DFT results

| Crystal | Space group | System | measured | Theory | Remark | Result |
|---|---|---|---|---|---|---|
| Cl6CsPbTl | P312 | - | - | PBEsol | - | average volume per atom 37.0 A^3/atom |
| MgNiSi | P4/nmm | - | - | PET-OMAD-S (machine-learned potential) | without LO-TO splitting | highest-frequency Γ mode without LO–TO splitting 349 cm^-1 |
| SiC | Imm2 | at 5 GPa | SiC (3C, F-43m) at ambient pressure: smallest direct gap = 6.0 eV (298 K) | HSE06 | - | calculated lowest direct band-gap energy E_dir 2.550 eV |
| HfNi2P2 | P-3m1 | - | - | HSE06 | - | lowest q = 0 optical phonon frequency ν_opt (minus sign if imaginary) 128.7 cm^-1 |
| AgInSe2 | P3m1 | - | AgInSe2 (I-42d): formation enthalpy = -241.8 kJ/mol | PBEsol | - | formation energy from the elements -0.29 eV/atom |
| Ba2Ag5BiSe2S4 | C2/m | - | - | PBEsol | - | conduction-band effective mass 0.53 m_e |
| Cd3Se4Zn | P3m1 | - | - | GW (G₀W₀@HSE06) | - | calculated lowest direct band-gap energy E_dir 1.878 eV |
| AgCuF6 | R-3 | under biaxial strain of +1.2% in the (11-20) plane | - | HISS | - | average volume per atom 13.0 A^3/atom |
| BN3Ti4 | Pm-3m | - | - | LDA | - | bulk modulus K 289 GPa |
| GeRuSn | F-43m | - | - | MS0 | - | average volume per atom 18.9 A^3/atom |
| Ca2Ge3Ru4SiSr2 | I4mm | - | - | optB88-vdW | - | near-Fermi-level density of states (DOS, window half-width ≈ 0.4 eV) 0.441 states/eV per atom |
| Br3ClH3I2Li3 | Cm | under biaxial strain of -0.5% in the (001) plane | - | TASK | - | calculated electronic band gap 5.28 eV |
| Al3Ti4 | P6/mmm | applied [1-100]–[0001] shear of +4.5% | - | PBEsol | without LO-TO splitting | highest-frequency Γ mode without LO–TO splitting 499 cm^-1 |
| InRh2Zn | Fm-3m | lattice fixed to that of LiRh2In | - | TM | - | near-Fermi-level density of states (DOS, window half-width ≈ 0.2 eV) 0.316 states/eV per atom |
| AgGaHf | P-6m2 | - | - | HSE06 | - | average volume per atom 18.1 A^3/atom |
| SnZnS2 | R3m | - | - | rev-vdW-DF2 | - | elastic stiffness coefficient c13 8.76 GPa; elastic stiffness coefficient c33 28.60 GPa; elastic stiffness coefficient c44 7.96 GPa; VRH Poisson's ratio 0.263 |